Calculated properties

Compound	System	Functional	Remark	Mean nearest-neighbor distance of Nb [Å]	Shortest nearest-neighbor distance of Nb [Å]	Longest nearest-neighbor distance of Nb [Å]	Displacement of Nb from the lattice site [Å]	Magnetic moment per dopant [μB]	Mean nearest-neighbor distance of the replaced atom in the undoped host [Å]
Nb_Ge-doped rutile-type GeO$_{2}$ (P42/mnm) at 2.08% Ge-site occupancy (7.5×10^20 cm^-3)	periodic array of neutral dopants, at the undoped r2SCAN lattice, site symmetry mmm	DFT (r2SCAN)	not checked against measurements	1.999	1.988	2.005	0.00	0.99	1.888
Nb-doped ZnO (P63mc, 1.39% of Zn sites substituted, 5.9×10²⁰ cm⁻³)	periodic array of neutral dopants, at the undoped r2SCAN lattice, site symmetry m	DFT (r2SCAN)	not checked against measurements; another form is close in energy, and other methods may prefer it	1.963	1.918	2.026	0.31	1.02	1.973